Calculated properties

At the MACE-MPA-0 (machine-learned potential) level, ordered Y₃Sc₀.₅Ga₀.₅N₄ (P2/m) (biaxially strained by +1.5% in the (001) plane) shows a volume of 14.1 A^3/atom.
According to LAK, Cs₅AuO₂Te (P4/mmm) has a volume of 40.3 A^3/atom.